DFT results

Formula & System & Method & Remark & IAO-derived net atomic charge q(O) in the ground state [e] \\
\hline
bilayer of a-SiO2 on top of a-InGaZnO4 & O atom (bonded to 1 Ga at 1.86 Å and 2 In at 2.15 to 2.34 Å; 2.8 Å from the defect's centre; 1.6 Å into the amorphous InGaZnO4 from the interface) at an O vacancy with added H (charge +1; 0.4 Å into the amorphous SiO2 from the interface) in a stack & HSE06 & one small model of the interface & -0.87 \\
amorphous Al2O3 on amorphous InGaZn4O7 & O atom (bonded to 1 Ga at 1.92 Å, 1 In at 2.17 Å and 2 Zn at 2.21 to 2.29 Å; 6.4 Å into the amorphous InGaZn4O7 from the interface) in a stack & HSE06 & one small model of the interface & -0.96 \\